Compound; System; Theory; Remark; Result
clean Ta(110); "F atom (bonded to 3 Ta of the surface; one of 3 alike) of reacted ClF3 (split into Cl (on Ta) and 3 × F (on Ta)), adsorption density 0.81 nm⁻²"; RPBE ΔSCF on r2SCAN+rVV10 geometries; "its lab check passed, but had no case like this; other products may be lower"; core-level F 1s binding energy (from the Fermi level, calibrated to one measured line) 685.40 eV
silylated SiO₂ (α-cristobalite, (101) face) with 2.4 –OSi(CH₃)₃ and 2.4 residual OH per nm²; "F atom (in F3S; bonded to S; F-S 1.59 Å) of reacted SF4 (split into CH3F3S (with CH3 from the slab, with no bond to the surface) and F (on Si)), adsorption density 0.61 nm⁻²"; r2SCAN ΔSCF on r2SCAN+rVV10 geometries; "its lab check passed, but had no case like this; one of several forms of this termination; other products may be lower"; core-level F 1s binding energy (from the vacuum level of the adsorbate-free surface, calibrated to one measured line) 692.40 eV